amorphous indium gallium oxide with an atomic In:Ga ratio of 3:1, In atom (bonded to 5 O; to 6 O without the defect; 2.49 Å from the defect) at an O vacancy (charge +2; the missing O was bonded to 4 In; nearest metals In at 2.3 Å, In at 2.3 Å, In at 2.5 Å, In at 3.0 Å and In at 3.2 Å); HSE06 on r2SCAN geometries (remark: such values missed their lab check, which had only other elements; a learned potential made the glass; includes a lasting rearrangement of the glass); ¹¹⁵In NMR quadrupolar coupling parameter C_Q 139 MHz
amorphous In-Ga-Zn-O (In:Ga:Zn = 3:1:1), In atom (neighbours O at 2.10, 2.12, 2.13, 2.20 and 2.23 Å; nearest metal Zn at 2.87 Å; 2.47 Å from the defect) at interstitial H (charge +1; as a hydroxyl; nearest metals In at 2.5 Å, Zn at 2.6 Å, In at 2.8 Å, In at 2.8 Å and Zn at 2.8 Å); r²SCAN (remark: not checked against measurements; a learned potential made the glass; includes a lasting rearrangement of the glass; without the cell's charged background, about 0.2 eV higher per unit of positive charge; with the core hole its sign may differ); In 1s BE shift (initial state only) vs. mean In BE of the defect-free film 0.31 eV; initial-state ΔBE(In 1s) vs. the same atom without the defect 0.23 eV
amorphous InGaZnO₄ quenched at 3 K/ps, 24 Zn atoms, quenched, defect-free, sample ID 8; r²SCAN (remark: such values missed their lab check; a learned potential made the glass); mean absolute ⁶⁷Zn quadrupolar coupling constant C_Q over all sites 21.1 MHz; mean abs(C_Q) of ⁶⁷Zn (16 sites, Zn–O CN = 4) 22.5 MHz; mean abs(C_Q) of ⁶⁷Zn (7 sites, Zn–O CN = 5) 19.3 MHz
2H-aluminum nitride, Li at the Al position, charge state -2, free-carrier scattering neglected, directionally averaged; HSE06 (partly with r2SCAN force constants) + T-matrix and Boltzmann transport (remark: the same calculation in r2SCAN missed its lab check on dopants that give free carriers; the defect's scattering is probably a little low); critical defect density nc for a 10% loss of lattice thermal conductivity (LTC) at room temperature 1.7e+19 cm^-3; critical defect density nc for a 50% loss of lattice thermal conductivity (LTC) at room temperature 2.2e+20 cm^-3
gas-phase ligand-exchange reaction Si(CH₃)₄ + AlH₃ → SiH(CH₃)₃ + AlH₂(CH₃); transition-state theory with Eckart tunneling on ωB97M-V//ωB97X-D3(BJ) (remark: not checked against measurements); log10 k_HPL at 100 °C (k in cm³/molecule/s) -26.6; log10 k_HPL at 200 °C (k in cm³/molecule/s) -23.9; log10 k_HPL at 300 °C (k in cm³/molecule/s) -22.1; log10 k_HPL at 400 °C (k in cm³/molecule/s) -20.8
bare Cu(111), reaction HfCl4 → HfCl3* + Cl* at a full inhibitor layer of acetylacetone (enol) (bound by Hacac → C5H7O2* + ½ H2; 2.7 per nm²), 1.48 nm² cell; r2SCAN+rVV10 (remark: the inhibitors move aside, over an unknown barrier); reacting Hf···Cl separation at the transition state 3.21 Å; reacting Hf···Cu separation at the transition state 3.22 Å; reacting Cl···Cu separation at the transition state 2.43 Å
gallium arsenide (space group #216), constant hydrostatic P = −2 GPa, tension ∥ [111], other σij relaxed, σ and ε referenced to the state under P alone; r²SCAN (remark: not checked against measurements); ideal strength in tension (first peak of the true stress vs. strain curve) 10.8 GPa; engineering tensile strain at peak stress 13.8 %
diamond cubic silicon (space group #227), complex of a C substitutional and the vacancy, defect charge -1, Cs point symmetry; HSE06 at r2SCAN's lattice; C–Si separation averaged over 3 neighbours of the defect's carbon atom (64-site supercell, single-k-point sampling) 1.868 Å
HfZrO4 (space group P-1), B on O's site, an ordered alloy, on the 2i site with 1 Hf + 2 Zr + 1 O neighbours at a mean 2.20 Å, in the growth that favours it most, with chemical potentials relative to the elements of -0.18 eV for B and -4.2 eV for O; r2SCAN with HSE06 band edges (remark: an unsure finite-size correction; not checked against measurements); formation energy at the VBM for charge state +5 -12.77 eV; defect formation energy at mid-gap 0.68 eV
O_i in a-In-Ga-O (In:Ga = 1:2), site with a peroxide configuration at q = 0, O–Ga = 1.95 Å and O–In = 2.18 Å on one O, O–In = 2.14 and 2.15 Å on the other, EF at the CBM, referenced to ½O₂; HSE06 (relaxed in HSE06) (remark: a learned potential made the glass; not checked against measurements, and a related check on crystals missed; one site in one model; includes a lasting rearrangement of the glass); defect formation energy, q = -1 0.30 eV
bare Mo(110), C atom (bonded to H and 2 C, and to Mo of the surface; C-C 1.43 to 1.45 Å, C-surface Mo 2.53 Å) of intact adsorbed pyridine, coverage 0.89 per nm²; r2SCAN+rVV10; carbon–hydrogen bond length 1.09 Å; z − z(top heavy atom of the adsorbate-free surface) 2.2 Å
atomic oxygen on the bare ZrN(100) surface, adsorbate density 0.73 nm^-2; r2SCAN+rVV10 (remark: the program warned about an electronic state; a bond of the surface opens); Q_Bader(adsorbate), net -1.14 e; adsorbate-induced work-function shift, Δφ 0.78 eV; adsorbate spin magnetic moment from Hirshfeld partitioning (absolute value) 0.00 μB
H-covered InP(110) at a coverage of 16.3 H atoms/nm², starting from the clean surface, removal of one surface atom as InH3(g), surface unit cell of 1.47 nm²; HSE06//r2SCAN+rVV10 (remark: not checked against measurements; a rebuilt layer, which a real surface needn't reach; an upper bound); E_removal (easiest site found, any ligands from the surface) 2.92 eV
Ir(111), with a quarter layer of O in fcc hollows (2×2), Mo atom (bonded to 6 F, and to O of the surface) of intact adsorbed MoF6, coverage 0.98 per nm²; r2SCAN on r2SCAN+rVV10 geometries (remark: partly dissociated, with a bond stretched by over 18%; a bond of the surface opens); atoms-in-molecules (AIM) charge on Mo in the ground state 3.03 e; Bader charge on core-ionised Mo, counting the hole's positive charge 2.64 e; gain in QTAIM electron population of the adsorbate due to the core hole (exaggerates the charge transfer) 1.08
missing oxygen atom in amorphous Ga-Zn oxide with an Ga-to-Zn atomic ratio of 2:1, independent structural model 6 with 168 atoms; DD-PBE0 (remark: a learned potential made the glass; not checked against measurements; corrected for the glass's own relaxation); (+2/0) charge transition level below the conduction band minimum, between the most stable site of each charge state 1.18 eV
bare Ru(0001), bis(cyclopentadienyl)ruthenium adsorbed on a full inhibitor layer of (dimethylamino)trimethylsilane (bound by SiMe3(NMe2) → SiC5H14N* + ½ H2; 1.9 per nm²), less one molecule per cell,, 1.57 nm² cell; r2SCAN+rVV10 (remark: not checked against measurements); E_ads of the molecule (negative = bound) -1.00 eV
Si–C bond cleavage in Si(NH₂)₃-CH₂SiH₃ (a cluster model of SiCN) by OH⁻ in aqueous solution, 3 additional explicit H₂O, etchant at 1 mol L⁻¹, associative reaction path; B3LYP-D4/C-PCM (remark: this method missed its lab check); Gibbs energy change at 25 °C on going from the structure at the foot of the ωB97M-V barrier to the one at its top 125.7 kJ mol⁻¹
Ga(C₄H₅NO₄)(H₂O)₃⁺ (aq), octahedral, singlet, ligand bound by 1 amine N and 2 carboxyl O; ligand, in any protonation state: L-aspartate; ωB97M-V/SMD//B3LYP-D4 with no outer waters; energy of the highest occupied molecular orbital -10.384 eV; ε_LUMO (orbital may be diffuse) 0.375 eV; solvation energy from a continuum solvent model -529.1 kJ mol⁻¹; dipole moment (origin at the center of mass) 24.45 D
substitutional Co on Al sites at the RuAl(110)/TiN(111) interface (Ti-terminated TiN), solute at the most open of the Al sites, 1.64 nm² of interface per solute, matching 13:21 surface unit cells, rotated 11.3°, TiN at 1.7% and -1.2% strain; r²SCAN (remark: not checked against measurements; an idealized interface, with no sites tried inside the TiN); segregation energy relative to a substitutional site in bulk RuAl (negative = favorable segregation) -0.13 eV
gas-phase reaction Cr(C2Me2)(CO)5 → Cr(CO)5 + butyne, C2Me2: 2-butyne, butyne: 2-butyne; PBE0-D3(BJ) (remark: this method missed its lab check); bond dissociation energy at 298 K (as an enthalpy) 103.3 kJ mol⁻¹; reaction entropy ΔSr (298 K, 1 bar) 167 J/(mol K)
HCN adsorbed on Si-terminated tetragonal WSi2(112); detailed balance with unit sticking on optB88-vdW//rev-vdW-DF2 (remark: the same calculation in rev-vdW-DF2 missed its lab check on binding energies; the surface itself rearranges); log10 k_des (s⁻¹) at 200 °C 1.8; log10 k_des (s⁻¹) at 300 °C 4.5; log10 k_des (s⁻¹) at 400 °C 6.4
clean RuAl(110), F atom (bonded to Al and Ru of the surface) of reacted SiF4 (split into F3Si (on Ru) and F (on Al and Ru)), 1.00 nm⁻² coverage; r2SCAN ΔSCF on r2SCAN+rVV10 geometries (remark: its lab check passed, but had no case like this; other products may be lower); binding energy of the F 1s photoemission line (zero at the Fermi level, calibrated using one measured line) 684.25 eV
amorphous Al₂O₃ with 7.2 OH groups/nm², F atom (in a molecule with no bond to the surface; bonded to S; F-S 1.57 Å) of intact adsorbed SF4, 0.90 nm⁻² coverage; r2SCAN+rVV10 (remark: one small patch, and a learned potential made the glass; the surface is metastable, as it has a lower form; partly dissociated, with a bond stretched by over 18%; at best metastable, as a reacted form is lower); z − z(top heavy atom of the adsorbate-free surface) 1.1 Å
cluster of 4 Cu atoms on the bare monoclinic HfO₂(-111) surface, non-reacted adsorption configuration; GGA-PBEsol (remark: the same calculation in r2SCAN+rVV10 missed its lab check); energy of the heaped or upright form less the flat-lying form 0.29 eV